{"formula": "dried a-SiO₂ slab with a free OH coverage of 1.4 nm⁻² and strained Si exposed at the surface", "case": "N atom (bonded to 2 N) of intact adsorbed benzotriazole, θ = 0.69 nm⁻²", "xc": "r²SCAN+rVV10", "remark": "one small patch, and a learned potential made the glass; the surface is metastable, as it has a lower form", "d_min(N–N) [Å]": 1.30, "longest N–N bond length [Å]": 1.33, "height h above the top non-H atom of the adsorbate-free slab [Å]": 0.8}